Calculated properties

When Zr2SiPSe2 (P-4m2) is calculated with r2SCAN, the bulk elastic modulus is 45 GPa.
We ran r2SCAN+rVV10 on LiRhCdSn (R-3m) and found that its bulk elastic modulus is 105 GPa.
We ran r2SCAN+rVV10 on BaCd2As2 (I4/mmm) and found that its bulk elastic modulus is 50 GPa.
We ran r2SCAN on Ti7N8 (R3m) and found that its bulk elastic modulus is 259 GPa.
We ran r2SCAN+U on KMnW2O8 (P-1) and found that its bulk elastic modulus is 37 GPa.
We ran r2SCAN on Ba8Hf6O19(O2) (P1) and found that its bulk elastic modulus is 130 GPa.
When Co3Ni (P63/mmc) is calculated with r2SCAN, the bulk elastic modulus is 228 GPa.
When CaPtIn2 (Cmcm) is calculated with r2SCAN, the bulk elastic modulus is 75 GPa.
When pyrite-type ZnS2 is calculated with r2SCAN, the bulk elastic modulus is 81 GPa.
We ran r2SCAN+rVV10 on ordered AlGe0.75Si0.25SbO6 (Cmm2) and found that its bulk elastic modulus is 244 GPa.
When LiBeSnPN4 (I-4) is calculated with r2SCAN, the bulk elastic modulus is 165 GPa.
We ran r2SCAN on Sr2PdO3 (Immm) and found that its bulk elastic modulus is 110 GPa.
When Tl7Pb15Bi5O (R3m) is calculated with r2SCAN+rVV10, the bulk elastic modulus is 43 GPa.
When CsY2InSe4 (Pm) is calculated with r2SCAN, the bulk elastic modulus is 24 GPa.
We ran LDA on Pt4Si (Cmmm) and found that its bulk elastic modulus is 264 GPa.
We ran r2SCAN on Fe2CoNiP8 (P1) and found that its bulk elastic modulus is 168 GPa.
We ran r2SCAN+rVV10 on BiAl(BO3)2 (R-3) and found that its bulk elastic modulus is 176 GPa.
When ordered In1.5Al0.5S3 (R3) is calculated with r2SCAN, the bulk elastic modulus is 87 GPa.
We ran r2SCAN on TaNi6Te2 (I4mm) and found that its bulk elastic modulus is 134 GPa.
We ran r2SCAN on Ru6PdPt6Au8 (C2/m) and found that its bulk elastic modulus is 217 GPa.
When Zr3O3N2 (P-1) is calculated with r2SCAN, the bulk elastic modulus is 170 GPa.
We ran r2SCAN on Na2WO4 (Fddd) and found that its bulk elastic modulus is 38 GPa.
When LaGaSn (P3m1) is calculated with r2SCAN, the bulk elastic modulus is 61 GPa.
We ran r2SCAN+U+rVV10 on Ni(BF4)F (Pnma) and found that its bulk elastic modulus is 29 GPa.
When K3Sr5Ge4Ta4O24 (P4/mmm) is calculated with r2SCAN, the bulk elastic modulus is 184 GPa.
When LiSi2BO6 (C2) is calculated with r2SCAN, the bulk elastic modulus is 55 GPa.
We ran r2SCAN on NiPd3S4 (P42/m) and found that its bulk elastic modulus is 125 GPa.
When Ta48PdSi15 (P1) is calculated with r2SCAN, the bulk elastic modulus is 219 GPa.
We ran r2SCAN on Sr4Al6O12Te (I-43m) and found that its bulk elastic modulus is 87 GPa.
When Li3Ti3V5Co8Si8 (Pmm2) is calculated with r2SCAN, the bulk elastic modulus is 188 GPa.
We ran r2SCAN on BaS (P63/mmc) and found that its bulk elastic modulus is 44 GPa. As measured, BaS (Fm-3m) has a bulk modulus of 55.1 GPa (diamond-anvil powder XRD).
We ran r2SCAN on ZrZnAsN (Pmmn) and found that its bulk elastic modulus is 112 GPa.